Simulation summary

Compound  Method  Remark  Cahill-Pohl minimum thermal conductivity at 300 K [W/(m K)]  Cahill-Pohl minimum thermal conductivity at high temperature [W/(m K)]  Longitudinal speed of sound [km/s]  Transverse speed of sound [km/s]
a-Si₀.₆₇Al₀.₃₃O₀.₉₇₆N₀.₅₇₃  r²SCAN+rVV10  a learned potential made the glass  1.4  1.9  8.13  4.64
amorphous Si56Y31B13 oxide  r²SCAN+rVV10  a learned potential made the glass  1.0  1.2  5.70  3.17
a-(PbO)₀.₅₇₁(Bi₂O₃)₀.₂₅(Ga₂O₃)₀.₁₇₉  r²SCAN+rVV10  a learned potential made the glass  0.43  0.44  2.62  1.39
a-Ge₁₃Sb₁₇Te₅₉Se₁₁ (at.%)  r²SCAN+rVV10  a learned potential made the glass; its conductivities tend to be high  0.24  0.25  2.24  1.20
a-Ga₂₈.₅₇Zn₁₄.₂₉O₅₇.₁₄ (at.%)  r²SCAN+rVV10  a learned potential made the glass  1.0  1.1  5.24  2.74
a-(HfO₂)₀.₈₀₉(La₂O₃)₀.₀₉₃(SiO₂)₀.₀₉₈  r²SCAN+rVV10  a learned potential made the glass  0.88  0.98  4.81  2.46
a-(SnO₂)₀.₈₄₄(Al₂O₃)₀.₁₅₆  r²SCAN+rVV10  a learned potential made the glass  1.1  1.2  5.66  2.99
a-(La₂O₃)₀.₃₆₁(HfO₂)₀.₆₃₉  r²SCAN+rVV10  a learned potential made the glass  0.75  0.81  4.38  2.24